Experimentally, unstrained CdTe (F-43m) has a thermal conductivity of 6.28 W/(m K). Experimentally, unstrained CdTe (zincblende, F-43m) has a thermal conductivity of 0.0628 W/(cm K) (approximate). PET-OMat-S (machine-learned potential) predicts that zinc-blende CdTe (+1% biaxial strain in the (001) plane) has a lattice thermal conductivity (κ_xx + κ_yy + κ_zz)/3 at 300 K of 5.770 W/(m·K), a phonon thermal conductivity perpendicular to the c-axis at 300 K of 5.812 W/(m·K), a c-axis lattice thermal conductivity at 300 K of 5.685 W/(m·K) and an average lattice thermal conductivity of the isotopically pure crystal at 300 K of 5.868 W/(m·K).